MEAM (force field) run on L10 VPt, -2% uniaxial strain along [001] finished: E_strained − E_unstrained = 11.73 meV atom⁻¹, axial stress under uniaxial loading (tensile positive) = -14.33 GPa
DFT-LDA run on Cd2 Mg1 S3 [P-3m1, #164], +3% biaxial strain in the (0001) plane finished: E_strained − E_unstrained = 14.23 meV atom⁻¹, average in-plane stress (tensile positive) = 4.008 GPa